disordered RuO2 layer on Ru(0001), with 3.8 OH per nm² (a model of ruthenium's native oxide), reaction HfCl4 → HfCl3* + Cl* at a full inhibitor layer of 3-hexyne (bound by hexyne → C6H10*; 0.6 per nm²), 1.57 nm² cell; r2SCAN+rVV10 (remark: one patch of a glass that a learned potential made); r‡(Hf–Cl) for the reacting atoms: 3.27 Å; r‡(Hf–O) for the reacting atoms: 2.22 Å; r‡(Cl–Ru) for the reacting atoms: 2.43 Å
pristine Cu(111), reaction HfCl4 → HfCl3* + Cl* at a full inhibitor layer of p-toluidine (bound by toluidine → C7H8N* + ½ H2; 4.0 per nm²), 1.48 nm² supercell; r2SCAN+rVV10 (remark: the inhibitors move aside, over an unknown barrier); r‡(Hf–Cl) for the reacting atoms: 3.39 Å; r‡(Cl–Cu) for the reacting atoms: 2.38 Å